Task: estimate the PBEsol ΔSCF on HSE06 geometries result for a Si atom (bonded to 4 O at 1.59 to 1.70 Å; 2.4 Å into the amorphous SiO2 from the Si/SiO2 interface at the channel's upper face) in a stack of Al2O3/SiO2 (IL)/Si(001) (remark: atoms' shifts narrowly missed their lab check; one small model of the interface; the frozen core made Si's shifts 12% too large in test molecules; includes this model's interface dipole).
Answer: core-level Si 2p binding-energy shift (relative to the mean line inside the Si) 3.78 eV, initial-state part of the Si 2p shift (relative to the mean line inside the Si) 1.81 eV and final-state (screening) part of the Si 2p shift (relative to the mean line inside the Si) 1.97 eV

Task: estimate the r2SCAN ΔSCF result for N on C's site next to interstitial H in 4H-SiC (P63mc) (4H polytype, charge 0, on the C site with 4 Si at 1.89 Å, atom: Si with 1 H at 1.66 Å, 3 C at 1.89 to 1.96 Å and 1 N at 1.93 Å, 1.7 Å from the defect) (remark: such values missed their lab check; the frozen core may make Si's shifts 10 to 20% too large).
Answer: core-level Si 2p binding-energy shift (relative to the same site in the perfect crystal) 0.44 eV, core-level Si 2p binding-energy shift (relative to the mean over Si's sites in the perfect crystal) 0.46 eV, initial-state part of the Si 2p shift (relative to the same site in the perfect crystal) 0.49 eV and final-state (screening) part of the Si 2p shift (relative to the same site in the perfect crystal) -0.05 eV

Task: estimate the PBEsol ΔSCF on HSE06 geometries result for a Si atom (bonded to 1 H at 1.46 Å, 2 O at 1.62 to 1.76 Å and 1 Si at 2.31 Å; bonded to the added H; 0.2 Å into the Si from the interface) at interstitial H (charge +1; 0.5 Å into the amorphous SiO2 from the interface) in a stack of SiO2/Si(001) interface at a compressive biaxial strain of 1.5% (remark: atoms' shifts narrowly missed their lab check; one small model of the interface; includes a wider rearrangement of the stack; a final state kept from drawing electrons into an empty level; the frozen core made Si's shifts 12% too large in test molecules).
Answer: core-level Si 2p binding-energy shift (relative to the mean line inside the Si without the defect) 2.59 eV, initial-state part of the Si 2p shift (relative to the mean line inside the Si without the defect) 1.57 eV and final-state (screening) part of the Si 2p shift (relative to the mean line inside the Si without the defect) 1.02 eV

Q: What does PBEsol ΔSCF on HSE06 geometries give for a Si atom (bonded to 1 F at 1.57 Å and 3 O at 1.60 to 1.62 Å; bonded to the added F; 3.7 Å into the amorphous SiO2 from the interface at the Si face (0001) of 4H-SiC) at an O dangling bond (backed by one Si) with F in place of the O (charge 0; 3.3 Å into the amorphous SiO2 from the interface at the Si face (0001) of 4H-SiC) in a stack of SiO2 on the polar faces of 4H-SiC (remark: atoms' shifts narrowly missed their lab check; one small model of the interface; the frozen core made Si's shifts 12% too large in test molecules)?
A: The core-level Si 2p binding-energy shift (relative to the same atom without the defect) is 0.70 eV, the initial-state part of the Si 2p shift (relative to the same atom without the defect) is 0.59 eV and the final-state (screening) part of the Si 2p shift (relative to the same atom without the defect) is 0.11 eV.